InHf2Te4 (space group P2/m, monoclinic), under uniaxial strain of +3% in the [010] direction
functional: DFT (r2SCAN)
longest center-to-vertex distance in the In coordination polyhedron: 3.458 angstrom
average transverse strain: -0.706 %

AuIn2 (space group Pnma), +0.8% biaxial strain in the (100) plane
functional: DFT (r2SCAN)
longest center-to-vertex distance in the In coordination polyhedron: 3.575 angstrom
(100) out-of-plane strain: -0.935 %

brownmillerite In2Sr2O5, under biaxial strain of -1.6% in the (100) plane
functional: DFT (r2SCAN)
longest center-to-vertex distance in the In coordination polyhedron: 2.286 angstrom
(100) out-of-plane strain: 1.707 %

In2Au5Cu (space group Pmm2, orthorhombic), under biaxial strain of +1% in the (010) plane
functional: DFT (r2SCAN)
longest center-to-vertex distance in the In coordination polyhedron: 3.056 angstrom
(010) out-of-plane strain: -1.515 %

C20H16Br4InS8Se8 (space group P-1, triclinic), at 1 GPa
functional: r2SCAN+D3(BJ)
longest center-to-vertex distance in the In coordination polyhedron: 2.525 angstrom
ΔV/V_0: -6.752 %

GaInTa4 (space group C2/m, monoclinic), under biaxial strain of -1% in the (001) plane
functional: DFT (r2SCAN)
longest center-to-vertex distance in the In coordination polyhedron: 2.944 angstrom
(001) out-of-plane strain: 1.163 %

BiIn (space group P-6m2, hexagonal), +2% strain along [0001], no Poisson relaxation
functional: DFT (r2SCAN)
remark: doubtful
longest center-to-vertex distance in the In coordination polyhedron: 3.611 angstrom

GaIn3As2Sb2 (space group Amm2, orthorhombic)
functional: DFT (r2SCAN)
longest center-to-vertex distance in the In coordination polyhedron: 2.800 angstrom

In2O3 (space group C2/m, monoclinic), at 4 GPa
functional: DFT (r2SCAN)
longest center-to-vertex distance in the In coordination polyhedron: 2.442 angstrom
ΔV/V_0: -2.144 %

In4Ti5 (space group I4/mmm, tetragonal), sheared by +4.5% between the [100] and [001] axes
functional: DFT (r2SCAN)
remark: doubtful: the cell may not be fully relaxed
longest center-to-vertex distance in the In coordination polyhedron: 3.411 angstrom

Pb5In7 (space group Pmm2, orthorhombic), under biaxial strain of +0.75% in the (001) plane
functional: DFT (r2SCAN)
longest center-to-vertex distance in the In coordination polyhedron: 3.724 angstrom
(001) out-of-plane strain: -0.944 %

AlGa2In3P6 (space group Pm, monoclinic), at 3 GPa
functional: DFT (r2SCAN)
longest center-to-vertex distance in the In coordination polyhedron: 2.539 angstrom
ΔV/V_0: -3.576 %

In6S7 (space group P2_1/m, monoclinic), under biaxial strain of -1.5% in the (001) plane
functional: DFT (r2SCAN)
longest center-to-vertex distance in the In coordination polyhedron: 3.065 angstrom
(001) out-of-plane strain: 1.517 %

In2Rh8TiHf5 (space group P2/m, monoclinic), under biaxial strain of -1.2% in the (100) plane
functional: DFT (r2SCAN)
longest center-to-vertex distance in the In coordination polyhedron: 3.267 angstrom
(100) out-of-plane strain: 1.281 %

In5BAs6 (space group Pm, monoclinic), under biaxial strain of +2% in the (001) plane
functional: DFT (r2SCAN)
longest center-to-vertex distance in the In coordination polyhedron: 2.807 angstrom
(001) out-of-plane strain: -1.078 %

wolframite InTaO4 (space group P2/c), -2% biaxial strain in the (010) plane
functional: DFT (r2SCAN)
longest center-to-vertex distance in the In coordination polyhedron: 2.241 angstrom
(010) out-of-plane strain: 2.172 %

Al3InN2As2 (space group Cm, monoclinic), at 3 GPa
functional: DFT (r2SCAN)
longest center-to-vertex distance in the In coordination polyhedron: 2.191 angstrom
ΔV/V_0: -2.714 %

In3Ag3Y2Gd (space group Amm2, orthorhombic), under biaxial strain of +0.5% in the (001) plane
functional: DFT-PBEsol
longest center-to-vertex distance in the In coordination polyhedron: 3.453 angstrom
(001) out-of-plane strain: -0.407 %

PbSnIn2Au8Sb4 (space group Cmmm, orthorhombic)
functional: DFT (r2SCAN)
longest center-to-vertex distance in the In coordination polyhedron: 2.868 angstrom

In8Ge3 (space group C2/m, monoclinic), under biaxial strain of +1.2% in the (001) plane
functional: DFT-PBEsol
longest center-to-vertex distance in the In coordination polyhedron: 3.425 angstrom
(001) out-of-plane strain: -1.053 %

In6PAs5 (space group C222), +3% biaxial strain in the (100) plane
functional: DFT (r2SCAN)
longest center-to-vertex distance in the In coordination polyhedron: 2.669 angstrom
(100) out-of-plane strain: -3.320 %

V2InO6 (space group C2/m), +0.75% biaxial strain in the (001) plane
functional: DFT (r2SCAN)
longest center-to-vertex distance in the In coordination polyhedron: 2.227 angstrom
(001) out-of-plane strain: -0.706 %

Al3InSTe5 (space group Cm, monoclinic), at 4.5 GPa
functional: r2SCAN+rVV10
longest center-to-vertex distance in the In coordination polyhedron: 2.855 angstrom
ΔV/V_0: -11.96 %

In4Te3 (space group Pnnm, orthorhombic), under biaxial strain of -1.5% in the (100) plane
functional: DFT (r2SCAN)
longest center-to-vertex distance in the In coordination polyhedron: 3.563 angstrom
(100) out-of-plane strain: 0.742 %

InVO4 (space group Cmcm), +2% biaxial strain in the (001) plane
functional: hybrid DFT (HSE06)
longest center-to-vertex distance in the In coordination polyhedron: 2.191 angstrom
(001) out-of-plane strain: -1.523 %

GaInHf4 (space group Cmmm, orthorhombic)
functional: DFT (r2SCAN)
longest center-to-vertex distance in the In coordination polyhedron: 2.975 angstrom

CuIn4O7 (space group C2/m, monoclinic), at 4 GPa
functional: DFT (r2SCAN)
longest center-to-vertex distance in the In coordination polyhedron: 2.364 angstrom
ΔV/V_0: -4.958 %

Al2GaInCu4S8 (space group Amm2, orthorhombic), under uniaxial strain of +2% in the [100] direction
functional: DFT (r2SCAN)
longest center-to-vertex distance in the In coordination polyhedron: 2.474 angstrom
average transverse strain: -0.614 %

ZrIn2Se3 (space group P2_1/m, monoclinic), under biaxial strain of -1.2% in the (010) plane
functional: r2SCAN+rVV10
longest center-to-vertex distance in the In coordination polyhedron: 3.474 angstrom
(010) out-of-plane strain: 0.386 %

Al2In3N4As (space group Imm2, orthorhombic), under biaxial strain of +0.8% in the (001) plane
functional: DFT (r2SCAN)
longest center-to-vertex distance in the In coordination polyhedron: 2.209 angstrom
(001) out-of-plane strain: -1.022 %